Relaxed structures from a DFT study of interstitial H at the threading screw (c-type) dislocation in AlN (P63mc)

They can include metastable forms and reference structures, such as a clean host or a free molecule. Learned potentials proposed many of the starting structures, and made any amorphous part.

The defect in the dipole's cell (Al336HN336, net moment 1 μB), relaxed in r2SCAN:
673
Lattice="17.0646 -18.8737 2.4891 20.2065 18.8737 -2.4891 0 0 9.9566" pbc="T T T"
N 26.642 11.687 -1.42
N 17.373 11.671 -1.321
N 15.83 14.329 -1.291
N 20.456 11.692 -1.201
N 23.55 11.695 -1.236
N 18.901 14.405 -1.088
Al 14.229 9.882 -1.019
N 22.001 14.404 -1.044
Al 26.668 9.886 -0.878
Al 15.802 7.217 -0.823
Al 25.112 7.194 -0.756
Al 17.35 9.879 -0.761
Al 15.79 12.537 -0.812
N 20.441 17.107 -0.785
Al 20.452 9.885 -0.652
Al 23.558 9.889 -0.693
Al 25.116 12.581 -0.676
Al 17.35 4.5 -0.559
Al 18.901 7.186 -0.648
Al 22.008 7.188 -0.626
Al 18.895 12.582 -0.615
Al 22.005 12.584 -0.571
Al 20.456 4.493 -0.472
Al 23.571 4.49 -0.531
Al 17.327 15.268 -0.494
Al 20.446 15.275 -0.38
Al 18.909 1.806 -0.237
Al 22.021 1.803 -0.231
N 4.909 4.506 -0.108
Al 1.793 0.884 0.093
Al 4.891 0.884 0.092
Al 35.948 0.88 0.141
N 31.18 1.843 0.071
N 7.977 4.613 0.096
Al 14.123 -0.922 0.196
Al 7.936 0.929 0.25
N 9.332 2.073 0.171
N 32.836 4.526 0.209
Al 26.569 -0.938 0.275
Al 32.773 0.902 0.281
N 9.598 7.205 0.401
Al 15.773 -3.578 0.491
Al 25.081 -3.601 0.518
Al 6.45 3.596 0.481
N 11.157 9.893 0.545
N 11.068 -4.496 0.599
N 11.158 4.5 0.587
N 29.775 -4.523 0.68
Al 29.654 -1.428 0.66
Al 11.063 1.5 0.671
N 29.707 4.522 0.672
Al 12.669 -3.524 0.822
Al 7.978 6.348 0.807
N 12.709 7.201 0.76
Al 26.605 -6.344 0.889
Al 28.079 -3.758 0.938
Al 31.315 3.565 0.903
Al 9.445 3.77 0.882
N 28.183 7.203 0.871
N 14.258 9.897 0.883
N 12.874 1.958 1.037
N 26.63 9.884 1.021
N 7.976 -4.482 1.055
N 31.447 -1.943 1.075
N 26.602 4.513 1.102
N 14.283 4.55 1.095
N 15.817 7.207 1.077
N 25.075 7.198 1.14
N 17.361 9.896 1.137
N 15.805 12.599 1.083
Al 11.132 -6.279 1.177
N 9.559 -1.734 1.221
N 28.152 1.805 1.196
Al 11.117 6.301 1.166
N 20.449 9.894 1.248
N 23.537 9.9 1.207
N 25.088 12.599 1.226
Al 9.572 -8.983 1.315
Al 29.736 -6.305 1.28
N 4.897 -4.473 1.347
N 17.348 4.47 1.341
Al 29.778 6.299 1.277
N 18.902 7.18 1.252
N 21.993 7.185 1.276
Al 12.672 8.995 1.319
N 18.903 12.605 1.284
N 21.994 12.603 1.329
N 20.445 4.47 1.43
N 23.54 4.477 1.371
N 17.349 15.31 1.399
Al 8.015 -6.296 1.549
Al 9.564 -3.615 1.51
N 6.425 -1.773 1.528
Al 28.189 3.651 1.545
Al 28.22 8.991 1.461
Al 14.219 11.687 1.482
N 20.446 15.303 1.518
Al 31.308 -3.653 1.627
N 15.774 1.746 1.576
N 25.078 1.776 1.561
Al 12.705 3.678 1.557
Al 14.236 6.34 1.575
Al 26.654 6.313 1.628
Al 15.786 9.002 1.624
N 3.343 -1.769 1.673
N 34.374 -1.748 1.661
N 18.886 1.765 1.665
N 21.993 1.767 1.671
Al 25.101 8.99 1.713
Al 26.65 11.656 1.663
Al 17.335 6.293 1.812
Al 18.893 8.985 1.801
Al 21.999 8.988 1.832
Al 17.338 11.684 1.756
Al 23.552 11.685 1.842
Al 15.766 14.381 1.757
Al 6.465 -3.607 1.916
Al 15.775 3.604 1.912
Al 25.107 3.611 1.947
Al 20.446 6.289 1.908
Al 23.552 6.294 1.852
Al 20.445 11.684 1.875
N 17.307 -0.931 1.987
N 20.428 -0.926 1.975
N 23.527 -0.934 2.006
N 1.789 0.925 1.994
N 4.894 0.931 1.997
N 35.94 0.932 2.037
Al 18.883 14.379 1.989
Al 21.998 14.378 2.033
Al 3.353 -3.6 2.079
N 14.099 -0.976 2.116
N 26.558 -0.933 2.139
N 7.941 0.943 2.115
Al 29.425 0.881 2.063
Al 18.887 3.597 2.07
Al 21.998 3.598 2.081
Al 7.878 -0.884 2.224
Al 10.669 -0.715 2.202
Al 14.141 0.945 2.184
Al 26.572 0.9 2.23
N 32.75 0.97 2.203
N 18.861 -14.377 2.333
N 18.876 -3.612 2.256
N 21.99 -3.615 2.273
Al 32.719 -0.955 2.274
Al 4.887 -0.91 2.338
N 29.498 -0.839 2.348
Al 17.322 0.908 2.332
Al 23.541 0.907 2.345
Al 20.436 17.069 2.284
N 15.739 -14.374 2.426
N 20.432 -6.296 2.436
N 15.756 -3.617 2.387
N 25.102 -3.623 2.422
Al 1.79 -0.909 2.382
Al 35.94 -0.909 2.383
Al 20.438 0.907 2.362
N 10.972 1.001 2.433
N 6.469 3.621 2.387
N 17.313 -11.687 2.514
N 20.424 -11.68 2.484
N 18.874 -8.989 2.518
N 17.322 -6.297 2.489
N 23.548 -6.305 2.533
N 23.521 -11.647 2.604
N 15.769 -8.996 2.63
N 21.981 -8.979 2.551
N 14.203 -11.667 2.691
N 25.102 -8.995 2.734
N 14.211 -6.334 2.689
N 12.639 -3.678 2.727
Al 15.746 -1.767 2.725
Al 18.874 -1.782 2.66
Al 21.981 -1.784 2.675
Al 3.345 1.781 2.677
N 9.55 3.696 2.741
N 8.023 6.325 2.707
N 26.653 -6.318 2.788
N 28.192 -3.666 2.79
Al 25.062 -1.786 2.794
Al 6.429 1.786 2.775
Al 34.39 1.766 2.796
N 31.32 3.733 2.793
Al 17.311 -15.296 2.878
Al 20.416 -15.295 2.856
N 12.644 -8.984 2.884
Al 20.433 -4.479 2.909
Al 14.205 -15.294 3.047
Al 18.873 -12.597 3.033
N 11.077 -11.667 2.992
Al 17.332 -4.477 2.964
Al 23.536 -4.485 2.994
Al 9.489 1.851 3.046
Al 4.903 4.485 2.968
Al 15.772 -12.594 3.134
Al 21.968 -12.587 3.079
Al 17.334 -9.897 3.143
Al 20.427 -9.887 3.106
Al 18.884 -7.184 3.068
Al 21.979 -7.178 3.095
N 11.084 -6.296 3.078
Al 28.157 -1.799 3.065
N 11.158 6.275 3.067
Al 23.515 -9.87 3.222
N 9.533 -8.982 3.213
Al 15.793 -7.2 3.191
N 29.783 -6.267 3.18
Al 14.245 -4.534 3.174
Al 7.974 4.522 3.227
N 29.738 6.315 3.176
N 12.71 8.969 3.219
Al 14.232 -9.882 3.324
Al 25.076 -7.195 3.276
Al 26.62 -4.505 3.28
Al 12.728 -1.955 3.313
Al 32.91 4.563 3.259
Al 12.673 -12.57 3.378
N 7.954 -6.325 3.45
N 9.422 -3.721 3.38
Al 31.419 2.007 3.358
N 28.059 3.77 3.425
N 28.191 8.999 3.361
N 14.268 11.667 3.379
Al 26.634 -9.877 3.474
Al 12.681 -7.194 3.475
N 31.315 -3.487 3.549
N 12.673 3.523 3.455
N 14.251 6.27 3.469
N 26.602 6.347 3.529
Al 9.565 7.191 3.471
N 15.81 8.972 3.522
Al 11.123 -9.885 3.62
Al 28.189 -7.183 3.585
N 25.078 9.002 3.614
Al 11.124 9.885 3.623
N 26.634 11.676 3.564
N 15.847 14.358 3.643
Al 11.101 -4.507 3.664
N 29.653 1.533 3.69
Al 11.074 4.495 3.685
Al 29.756 4.515 3.73
N 17.351 6.265 3.711
N 18.908 8.971 3.7
N 21.997 8.984 3.734
N 17.373 11.67 3.651
N 23.546 11.702 3.743
Al 9.567 -7.201 3.834
Al 29.709 -4.47 3.767
N 6.424 -3.574 3.826
N 10.962 -1.373 3.797
N 15.79 3.561 3.803
N 20.447 6.27 3.808
N 23.534 6.28 3.755
Al 12.663 7.187 3.849
N 20.457 11.689 3.776
N 25.071 3.583 3.856
Al 28.215 7.21 3.941
N 18.913 14.393 3.891
N 22.008 14.405 3.934
N 3.334 -3.571 3.978
N 18.89 3.57 3.968
N 21.986 3.57 3.981
Al 14.226 9.877 3.962
N 7.898 -0.867 4.071
N 14.134 0.866 4.099
N 26.601 0.902 4.107
Al 14.202 4.485 4.149
Al 26.66 9.882 4.104
Al 15.797 12.552 4.146
Al 7.965 -4.591 4.171
Al 9.285 -2.052 4.205
N 4.874 -0.876 4.237
N 32.775 -0.854 4.21
N 17.318 0.876 4.225
N 23.537 0.875 4.246
Al 27.995 2.083 4.191
Al 26.601 4.605 4.219
Al 15.778 7.186 4.154
Al 25.086 7.225 4.226
Al 17.342 9.873 4.213
N 20.467 17.106 4.186
N 1.785 -0.878 4.28
N 35.947 -0.871 4.276
N 20.438 0.878 4.261
Al 12.472 1.767 4.259
Al 18.888 7.182 4.328
Al 20.446 9.884 4.325
Al 23.549 9.899 4.287
Al 25.115 12.585 4.303
Al 4.897 -4.501 4.426
Al 17.319 4.49 4.416
Al 23.541 4.502 4.45
Al 21.995 7.192 4.354
Al 18.898 12.574 4.364
Al 22.004 12.586 4.408
Al 31.221 -1.814 4.529
Al 20.438 4.493 4.506
Al 17.35 15.257 4.478
N 15.812 -1.823 4.621
N 18.902 -1.81 4.559
N 22.017 -1.81 4.577
N 3.371 1.808 4.578
Al 15.717 1.801 4.596
Al 20.456 15.274 4.594
Al 6.427 -1.807 4.665
N 25.151 -1.812 4.697
Al 34.366 -1.803 4.676
N 6.51 1.808 4.677
Al 18.873 1.804 4.734
Al 25.09 1.811 4.672
N 34.439 1.824 4.697
N 17.309 -15.262 4.779
N 20.421 -15.263 4.757
N 20.45 -4.498 4.81
Al 3.34 -1.807 4.756
Al 21.993 1.804 4.75
N 14.196 -15.256 4.944
N 18.876 -12.579 4.933
N 17.338 -4.504 4.863
N 23.573 -4.503 4.897
N 28.322 -1.901 4.931
N 9.692 1.855 4.904
N 4.933 4.497 4.871
N 15.762 -12.573 5.035
N 21.984 -12.571 4.981
N 17.331 -9.894 5.043
N 20.437 -9.884 5.007
N 18.888 -7.193 4.969
N 22 -7.188 4.996
N 23.544 -9.877 5.121
N 15.792 -7.221 5.09
N 14.271 -4.61 5.07
N 12.916 -2.07 5.146
Al 17.357 -0.883 5.059
Al 20.455 -0.885 5.053
Al 23.571 -0.883 5.091
Al 1.812 0.884 5.073
Al 4.928 0.881 5.081
Al 35.987 0.882 5.117
N 8.054 4.513 5.117
Al 17.303 -17.093 5.185
N 14.215 -9.866 5.222
N 25.114 -7.206 5.174
N 26.694 -4.529 5.172
Al 26.769 -0.955 5.202
Al 14.312 -0.926 5.223
Al 8.122 0.923 5.18
N 31.565 2.078 5.211
N 32.905 4.619 5.159
N 12.661 -12.516 5.27
Al 18.898 -3.577 5.335
Al 22.003 -3.58 5.349
Al 32.946 0.918 5.304
Al 18.87 -14.395 5.411
N 26.669 -9.891 5.372
N 12.651 -7.197 5.377
H 30.037 -0.25 5.439
N 9.61 7.189 5.37
Al 15.772 -14.393 5.505
N 11.092 -9.876 5.52
N 28.239 -7.207 5.483
Al 20.44 -6.276 5.515
Al 15.799 -3.593 5.453
Al 25.112 -3.586 5.508
Al 6.474 3.579 5.475
N 11.156 9.873 5.522
Al 17.333 -11.695 5.592
Al 20.425 -11.688 5.562
Al 18.886 -8.985 5.595
Al 21.979 -8.976 5.632
Al 17.346 -6.283 5.564
Al 23.543 -6.281 5.614
N 11.09 -4.495 5.564
Al 11.185 -1.497 5.648
Al 29.894 1.357 5.551
N 11.179 4.496 5.578
N 29.736 4.514 5.636
Al 23.513 -11.671 5.691
Al 15.801 -8.996 5.711
N 9.538 -7.192 5.735
N 29.829 -4.511 5.663
N 12.706 7.184 5.746
Al 14.242 -11.661 5.766
Al 25.082 -8.989 5.812
Al 14.272 -6.343 5.782
Al 9.577 3.526 5.803
Al 8.016 6.291 5.778
N 28.185 7.211 5.842
Al 26.643 -6.298 5.86
Al 12.803 -3.766 5.856
Al 28.213 -3.547 5.858
Al 31.431 3.762 5.94
N 14.262 9.873 5.861
Al 12.681 -8.986 5.961
N 9.373 -1.955 6.017
N 14.271 4.481 6.032
N 15.813 7.182 6.05
N 26.642 9.903 6.003
N 15.844 12.535 6.047
Al 11.126 -11.669 6.076
Al 11.13 -6.295 6.142
N 7.964 -4.546 6.075
N 28.122 1.885 6.071
N 26.629 4.525 6.121
N 25.083 7.205 6.126
N 17.37 9.869 6.112
N 12.689 1.736 6.196
Al 11.114 6.279 6.157
Al 29.779 6.311 6.237
N 18.906 7.172 6.229
N 20.455 9.889 6.227
N 23.544 9.903 6.187
N 25.101 12.609 6.202
Al 9.574 -8.985 6.291
Al 29.739 -6.292 6.26
N 4.898 -4.467 6.325
N 17.35 4.472 6.319
N 21.999 7.182 6.255
Al 12.674 8.979 6.298
N 18.915 12.591 6.265
N 22.004 12.603 6.308
N 31.441 -1.834 6.418
N 20.453 4.468 6.408
N 23.552 4.469 6.351
Al 28.226 9 6.439
Al 14.235 11.66 6.45
N 17.371 15.29 6.387
Al 9.543 -3.675 6.536
N 15.823 1.773 6.5
Al 12.683 3.617 6.487
Al 14.231 6.295 6.529
N 20.464 15.301 6.494
Al 8.01 -6.336 6.552
Al 31.331 -3.682 6.635
N 34.472 -1.778 6.576
N 6.474 -1.744 6.561
N 25.14 1.74 6.572
N 18.906 1.767 6.636
Al 28.223 3.665 6.58
Al 26.663 6.328 6.622
Al 15.788 8.981 6.597
Al 26.675 11.689 6.641
N 3.363 -1.764 6.657
N 22.017 1.763 6.652
Al 25.11 9.001 6.695
Al 17.36 11.648 6.735
Al 17.339 6.29 6.79
Al 23.56 6.291 6.832
Al 18.902 8.974 6.779
Al 22.007 8.986 6.811
Al 23.565 11.69 6.82
Al 15.835 14.275 6.765
Al 6.472 -3.602 6.895
Al 15.782 3.607 6.889
Al 25.124 3.595 6.928
Al 20.451 6.286 6.887
Al 20.457 11.679 6.855
N 17.354 -0.931 6.965
N 20.459 -0.926 6.954
N 23.582 -0.935 6.987
N 1.808 0.926 6.974
N 4.936 0.932 6.976
N 35.96 0.927 7.024
Al 18.895 3.598 7.045
Al 18.907 14.369 6.967
Al 22.015 14.378 7.011
N 17.319 -17.062 7.086
Al 3.36 -3.597 7.061
N 26.783 -1.002 7.116
N 14.307 -0.941 7.088
Al 30.177 -0.658 7.072
N 8.146 0.978 7.1
Al 22.009 3.595 7.062
N 18.893 -3.612 7.235
N 22.007 -3.616 7.249
Al 8.107 -0.943 7.168
Al 11.576 0.72 7.177
Al 14.368 0.886 7.197
Al 26.731 0.895 7.204
N 32.86 0.922 7.181
N 18.876 -14.377 7.312
Al 4.927 -0.907 7.321
Al 33 -0.919 7.288
Al 17.362 0.91 7.306
Al 20.46 0.908 7.34
Al 23.577 0.905 7.331
Al 20.471 17.064 7.271
N 15.763 -14.364 7.406
N 20.441 -6.298 7.415
N 15.78 -3.619 7.359
N 25.125 -3.629 7.404
N 11.277 -0.996 7.408
Al 1.813 -0.909 7.361
Al 35.992 -0.915 7.368
N 6.489 3.617 7.371
N 17.324 -11.682 7.492
N 20.435 -11.685 7.463
N 18.882 -8.99 7.496
N 21.991 -8.989 7.531
N 17.332 -6.299 7.465
N 23.555 -6.306 7.513
N 23.545 -11.68 7.588
N 15.778 -8.986 7.61
Al 18.903 -1.782 7.642
N 29.71 1.089 7.645
N 14.226 -11.637 7.666
N 25.106 -9.006 7.709
N 14.227 -6.321 7.682
N 12.698 -3.693 7.716
Al 15.819 -1.784 7.746
Al 22.011 -1.785 7.65
Al 25.134 -1.782 7.737
Al 3.368 1.782 7.652
Al 6.499 1.768 7.711
N 9.606 3.679 7.708
N 8.035 6.334 7.669
Al 20.431 -15.296 7.835
N 26.664 -6.342 7.751
N 28.245 -3.689 7.763
Al 34.413 1.776 7.811
N 31.323 3.703 7.811
Al 17.327 -15.293 7.858
N 12.649 -8.974 7.862
Al 17.347 -4.482 7.939
Al 20.445 -4.48 7.887
Al 4.913 4.477 7.949
Al 14.228 -15.275 8.011
Al 18.882 -12.597 8.012
N 11.091 -11.653 7.979
Al 18.891 -7.185 8.047
N 11.089 -6.271 8.043
Al 23.547 -4.484 7.976
Al 12.758 -1.848 8.02
Al 15.782 -12.584 8.111
Al 21.98 -12.597 8.061
Al 17.34 -9.893 8.123
Al 20.433 -9.891 8.085
Al 21.985 -7.183 8.074
N 11.162 6.296 8.058
N 29.737 6.298 8.139
Al 23.526 -9.89 8.198
N 9.537 -8.964 8.192
Al 15.804 -7.194 8.179
Al 25.08 -7.206 8.247
N 29.781 -6.319 8.161
Al 14.275 -4.518 8.201
Al 26.636 -4.537 8.216
Al 31.324 1.882 8.155
Al 8.001 4.535 8.156
N 12.712 8.979 8.197
Al 14.242 -9.864 8.305
Al 28.161 -1.946 8.298
Al 9.518 1.956 8.294
Al 32.912 4.53 8.278
N 28.194 8.989 8.339
Al 12.709 -12.52 8.365
Al 26.634 -9.896 8.45
Al 12.684 -7.183 8.448
N 7.995 -6.267 8.447
N 9.574 -3.52 8.434
N 12.824 3.722 8.357
N 14.291 6.325 8.43
N 14.265 11.667 8.351
N 31.423 -3.755 8.492
N 28.203 3.552 8.471
N 26.643 6.284 8.516
Al 9.566 7.194 8.455
N 15.821 8.99 8.498
Al 11.126 -9.871 8.601
Al 28.185 -7.208 8.567
Al 11.145 4.508 8.644
N 25.093 8.986 8.592
Al 11.121 9.88 8.602
Al 11.174 -4.491 8.662
Al 29.754 -4.54 8.746
N 29.913 -1.257 8.743
Al 29.793 4.52 8.74
N 17.364 6.275 8.692
N 23.549 6.269 8.73
N 18.914 8.973 8.681
N 22.003 8.981 8.712
Al 9.584 -7.182 8.825
N 6.456 -3.559 8.786
N 11.283 1.374 8.775
N 15.822 3.574 8.799
N 25.1 3.558 8.818
N 20.457 6.27 8.787
Al 12.679 7.201 8.816
N 18.912 3.571 8.945
Al 28.226 7.199 8.929
N 3.355 -3.57 8.959
N 14.347 0.868 9.045
N 22.006 3.569 8.96
Al 8.046 -4.483 9.129
N 8.115 -0.864 9.083
N 32.98 -0.873 9.134
N 26.727 0.846 9.098
Al 14.282 4.591 9.148
Al 31.561 -2.035 9.208
Al 9.779 -1.764 9.241
N 4.931 -0.875 9.213
N 17.372 0.877 9.205
N 20.462 0.878 9.239
N 23.575 0.873 9.224
Al 28.385 1.772 9.215
Al 12.962 2.053 9.181
Al 26.677 4.499 9.176
N 1.814 -0.88 9.26
N 35.993 -0.882 9.268
Al 4.928 -4.49 9.401
N 18.872 -1.809 9.542
N 21.985 -1.815 9.548
Al 6.533 -1.8 9.581
N 15.734 -1.807 9.648
N 25.069 -1.835 9.629
N 3.343 1.81 9.551
N 6.434 1.825 9.607
Al 15.82 1.807 9.636
Al 25.171 1.797 9.614
N 20.432 -15.263 9.734
Al 3.379 -1.805 9.728
Al 34.442 -1.817 9.719
N 34.358 1.809 9.711
N 17.315 -15.262 9.758
N 17.312 -4.497 9.842
N 20.433 -4.499 9.788
N 14.198 -15.26 9.915
N 18.875 -12.578 9.912
N 18.876 -7.19 9.948
N 23.545 -4.513 9.875
N 12.552 -1.854 9.877
N 15.76 -12.572 10.012
N 21.987 -12.578 9.961
N 17.322 -9.887 10.023
N 20.432 -9.885 9.986
N 21.987 -7.192 9.973
Al 17.318 -0.881 10.049
Al 20.433 -0.886 10.031
N 23.537 -9.884 10.095
N 15.766 -7.194 10.076
N 25.09 -7.232 10.147
N 26.614 -4.617 10.112
N 14.192 -4.512 10.092
N 27.97 -2.084 10.121
Al 23.528 -0.888 10.059
Al 17.317 -17.092 10.166
N 14.208 -9.868 10.204
N 12.661 -12.541 10.263
N 12.637 -7.189 10.347
Al 18.88 -3.577 10.312
Al 21.984 -3.581 10.328
Al 18.875 -14.395 10.389
N 26.665 -9.894 10.352
Al 15.771 -14.392 10.48
Al 20.426 -11.69 10.54
N 11.091 -9.877 10.498
N 28.222 -7.216 10.47
Al 17.333 -6.276 10.546
Al 20.431 -6.277 10.492
Al 17.33 -11.691 10.57
Al 18.881 -8.983 10.574
Al 21.974 -8.979 10.607
Al 23.53 -6.289 10.588
Al 23.516 -11.676 10.661
Al 15.788 -8.982 10.69
N 9.54 -7.186 10.722
Al 14.24 -11.666 10.751
Al 25.071 -9.003 10.789
Al 14.23 -6.29 10.754
Al 12.677 -8.978 10.94
Al 11.124 -11.673 11.05
N 17.292 -17.065 12.066
